First-principles data

Calculations on Mg14CdSb in P-6m2, hexagonal with optB88-vdW yield a mean density of states in a window of roughly ±0.4 eV centred on E_F of 0.397 states/eV per atom.
Calculations on ordered Si0.5Ge0.5 in P-6m2, hexagonal (under biaxial strain of -0.5% in the (10-10) plane) with WC yield a computed bandgap energy of 0.22 eV. Experimentally, Si0.5Ge0.5 (alloy, amorphous) has an optical gap of 1.43 eV (film, hydrogenated a-Si,Ge:H, about 50 at.% Ge, magnetron sputtered, Tauc plot).